- zinc-blende AlP (space group F-43m), (110) surface, 3.9 Å film: hybrid DFT (HSE06) electron affinity 3.48 eV
- NaLaOSe (space group R3m), arsenic substituting for selenium (As_Se), 1 of 13 replaced: DFT (r2SCAN) net spin moment of the cell 1 μB, largest spin moment on one atom 0.396 μB
- La2H5 (space group I41/amd), fluorine substituting for hydrogen (F_H) (14-fold site), x_F = 10%: MS2 density of states within about 0.4 eV of the Fermi level 0.158 states/eV per atom
- Sr2HfSnO6 (space group I4/m): DFT-PBE (remark: doubtful) hole mass (harmonic mean over directions) 2.196 m_e